Calculated properties

compound, symmetry, functional, result
Fe4S3, No. 63, r2SCAN+rVV10, cell volume per atom 17.4 Å^3/atom
Zr2(CN2)N2(20-1) slab, No. 14, r2SCAN, E_surf 1.10 J m-2
CoTi2Se4, No. 12, r2SCAN, modulus of rigidity 48 GPa; Young's modulus 117 GPa
LiInSnSe4, No. 24, HSEsol, magnetic moment 0.00 μ_B/atom